Calculated properties

[PBE] rhombohedral Sb3As in R-3m, (0001) biaxial strain, ε_∥ = +3%, ε_⊥ = 0: elastic strain energy = 18.42 meV/atom, mean biaxial stress (tension positive) = 3.093 GPa
[r2SCAN+rVV10] monoclinic ZrHf3Se5Te3 in Pm, biaxially strained by -3% in the (001) plane: elastic strain energy = 17.59 meV/atom, mean biaxial stress (tension positive) = -3.757 GPa
[rVV10] trigonal Ge2Ga2Te5 in P-3m1, biaxially strained by +1.2% in the (0001) plane (remark: doubtful): elastic strain energy = 1.894 meV/atom
[MACE-MPA-0 (machine-learned potential)] monoclinic Li4Cl3Br in C2/m, biaxially strained by +3% in the (001) plane: elastic strain energy = 5.481 meV/atom, mean biaxial stress (tension positive) = 1.442 GPa